DFT results

Calculations on Si on N's site next to interstitial O in β-Si3N4 [P63/m] (charge 0, spin 1/2, on the N site with 3 Si at a mean 1.74 Å, about C1 symmetry, nucleus: N with 3 Si at 1.72 to 1.75 Å, 3.33 Å from the atom with the most spin) with r²SCAN on HSE06 geometries (remark: this charge is never the stable one) yield a quadrupolar coupling constant CQ for nitrogen-14 of -2.24 MHz and a Voronoi spin population of the atom of 0.032 electrons.